DFT results

Task: estimate the PBEsol+SOC result for Ag2Al6CoNi3 (I4mm).
Answer: density of states within about 0.4 eV of the Fermi level 0.426 states/eV per atom

Task: estimate the r2SCAN+SOC result for a Ga-on-In substitution (Ga_In) (3-fold site) in Ba3In5 (P63/mmc) (1-in-20 replacement).
Answer: density of states within about 0.4 eV of the Fermi level 0.480 states/eV per atom

Task: estimate the DFT (PBEsol) result for the neutral Y self-interstitial (Y_i) in La3Sn3Y2 (P63/mcm) (32 atoms per supercell).
Answer: density of states within about 0.4 eV of the Fermi level 0.974 states/eV per atom

Task: estimate the hybrid DFT (HSE06) result for a Pb-on-Mg substitution (Pb_Mg) (12-fold site) in dimagnesium germanide (P4/nmm) (1-in-16 replacement).
Answer: density of states within about 0.4 eV of the Fermi level 0.211 states/eV per atom

Task: estimate the DFT (r2SCAN) result for neutral H in an interstitial position (H_i) in AlAu6La2 (P-3m1) (27 atoms per supercell).
Answer: density of states within about 0.4 eV of the Fermi level 0.415 states/eV per atom

Q: What does DFT (r2SCAN) give for neutral H in an interstitial position (H_i) in F6Li2W (P-31m) (27 atoms per supercell) (remark: doubtful: the average over energy may be far from the value at the Fermi level itself, and can even change the other way)?
A: The density of states within about 0.4 eV of the Fermi level is 0.823 states/eV per atom.

Q: What does SCAN+rVV10 give for Zr2InN (P63/mmc)?
A: The density of states within about 0.4 eV of the Fermi level is 0.391 states/eV per atom.

Task: estimate the optB88-vdW result for Ir10La6Pd2Sb9Sc3 (C2) (intermediate pair).
Answer: density of states within about 0.4 eV of the Fermi level 0.670 states/eV per atom